First-principles data

Within HSE06+D3(BJ), In2Ga2STe3 (P3m1) is found to have a calculated Eg of 0.94 eV.
Within hybrid DFT (HSE06), hexagonal Ba2PdAuP2 (P-6m2) (under 6 GPa pressure) is found to have a calculated Eg of 0.00 eV.
cubic ZrPdSn (F-43m) was studied in DFT (LDA), where its calculated Eg equals 0.54 eV.
orthorhombic Sc4Y3N7 (Immm) was studied in HISS, where its calculated Eg equals 1.53 eV.
TiSe3 (P21/m) (+2.4% shear strain between [010] and [100]) was studied in GFN1-xTB (tight binding) (remark: doubtful), where its calculated Eg equals 0.00 eV.
Within hybrid DFT (HSE06), C15b ZrNi5 is found to have a calculated Eg of 0.00 eV. In experiments on it, the band gap is 0 eV (AuBe5 type, a metal, no gap).
Within hybrid DFT (HSE06), orthorhombic PrIrPt (Imma) is found to have a calculated Eg of 0.00 eV.
Within DD-r²SCANH, tetragonal KAcPH (P4/nmm) is found to have a calculated Eg of 1.62 eV.
trigonal ordered LiBa0.5Ca0.5As (P-3m1) was studied in DFT (PBEsol), where its calculated Eg equals 0.47 eV.
Within GW (G0W0@HSE06), SbBr3 (P-1) (at 2 GPa) is found to have a calculated Eg of 3.17 eV.
Within DFT (PBEsol), CsRbCdZnF6 (F-43m) is found to have a calculated Eg of 3.33 eV.
Within DD-r²SCANH+SOC, monoclinic BiNbO4 (bismuth niobate) (P2/c) is found to have a calculated Eg of 3.40 eV. In the lab, BiNbO4 (phase not stated) shows a band gap of 2.6 eV.